First-principles data

- monoclinic IrAl4 (space group C2/m, no. 12), wavelength: 633, thickness: 10: r2SCAN meta-GGA lowest principal plasma energy 3.58 eV, second-highest principal plasma energy divided by the highest 0.69, R at 633 nm 49 %, Q_LSP (−ε′/ε″) at 633 nm 0.00, lightness in CIE L*a*b* colour space 75, a* (+ red, − green) 2
- orthorhombic MnFeNi2B4 (space group Pmm2, no. 25): r2SCAN meta-GGA net magnetic moment μ 0.56 μB per atom
- rhombohedral Ca2Fe6AlTi6TaO24 (space group R-3, no. 148): r2SCAN+U (remark: the magnetic order is undecided) net magnetic moment μ 0.60 μB per atom
- cubic Lu3Ga2Al3O12 (space group Ia-3d, no. 230): r2SCAN meta-GGA mean atomic volume 10.9 Å3/atom
- rhombohedral Lu2Sc6MgIr9 (space group R-3, no. 148): r2SCAN meta-GGA lowest principal value of ρe-ph at 300 K from the r2SCAN functional 2.97 μΩ cm, ratio of the largest to the smallest principal resistivity calculated with r2SCAN 1.02, electrical resistivity due to phonon scattering at 77 K, calculated with Ziman's formula and the r2SCAN functional 0.49 μΩ cm, phonon-limited temperature coefficient of resistivity α (r2SCAN, 300 K) 0.365 % per K, electron momentum relaxation time at 300 K (Drude model) 84.1 fs, intraband plasma energy at the r2SCAN level 4.41 eV
- triclinic Bi2As2O5S (010) (space group P-1, no. 2): r2SCAN+D4 surface energy per unit area 0.36 J m⁻²
- hexagonal Ta5Se8 (space group P63/mmc, no. 194): r2SCAN+rVV10 bulk modulus B0 93 GPa
- rhombohedral MoSi2N4 (space group R3m, no. 160): a fit to the RPA's screening (on r2SCAN's bands) range-separation parameter μ 1.43 Å⁻¹